## Ti6CSb2 in P-62m, Cl on the C site, substituted fraction x = 1/6
r²SCAN results
substitution energy: 0.93 eV

## ScTiTaO6 in P42nm, (100) surface, 9.4 Å film
LDA+U results
electron affinity: 4.82 eV

## WTaSi4 in C2/m, Bi on the Si site (next to 5 Si, 4 Ta and 1 W), substituted fraction x = 1/24
r²SCAN results
substitution energy: 3.47 eV

## Al2Ti in I41/amd
OFR2 results
density of states within about 0.4 eV of the Fermi level: 0.441 states/eV per atom

## Zn4Cd2S5Se in Pm, Ga on the Cd site (next to 3 S and 1 Se), substituted fraction x = 1/4
HSE06 results
calculated widest gap near the Fermi level: 1.950 eV
calculated gap between filled and empty levels: 0.000 eV

## Al2Co3Ti in P4/mmm
PBEsol results
remark: without LO-TO splitting
top optical phonon: 394 cm⁻¹

## In2Y6C in Fm-3m
r²SCAN-L results
remark: doubtful: it includes the strain energy of another functional's geometry
energy of formation: -0.50 eV per atom

## MgAs4 in P21/c
r²SCAN results
onset of strong absorption (10 per μm): 1.867 eV
reflectance at 589 nm: 38.59 %
refractive index at 589 nm: 4.150
extinction coefficient at 589 nm: 0.715
refractive index at 193 nm: 1.524
extinction coefficient at 193 nm: 2.471

## PtGeTe in Pca21
r²SCAN results
lattice constant a: 6.291 Å
lattice constant b: 6.342 Å
lattice constant c: 6.277 Å
density: 10.48 g/cm³
mean distance to the nearest neighbour: 2.565 Å
shortest distance between two atoms: 2.511 Å

## Al3AsSb2 (10-10) in P63mc, t_film = 3.7 Å
PBEsol results
ionization potential: 5.15 eV

## L12 Pd3Fe in Pm-3m
r²SCAN+rVV10 results
density of states within about 0.4 eV of the Fermi level: 0.719 states/eV per atom
spin polarisation near the Fermi level: -42.47 %
largest spin moment on one atom: 3.585 μB
experimental value: ordered moment 2.73 μB (AuCu3 type, for Fe, literature value, atomic order possibly incomplete)

## B2 CoSi, Zn on the Co site, Zn doping level: 3.12%
mTASK results
density of states within about 0.4 eV of the Fermi level: 0.505 states/eV per atom
spin polarisation near the Fermi level: -64.01 %
net spin moment of the cell: 24.17 μB
largest spin moment on one atom: 0.897 μB

## Pu4As3P in Pm-3m
r²SCAN results
volume: 25.3 Å³ per atom

## SnGa2MgN4 in I-42m, In on the Sn site, substituted fraction x = 1/4
r²SCAN results
calculated gap between filled and empty levels: 0.000 eV

## Al4TeS3 in Pm-3m
PBEsol results
density of states within about 0.4 eV of the Fermi level: 0.350 states/eV per atom
highest zone-centre vibration of the computed cell: 349.8 cm⁻¹

## WNbTaHfC4 in Cm
vdW-DF-cx results
density of states within about 0.4 eV of the Fermi level: 0.316 states/eV per atom
energy of mixing from HfNb2WC4 and HfTa2WC4 in the Cm structure: -1.409 meV/atom